AgCuAl6 (Fm-3m, no. 225), v_Al^{0}, 32-atom cell, from the pure elements by LDA (remark: doubtful: it includes the strain energy of another functional's geometry) → ΔE_f 0.46 eV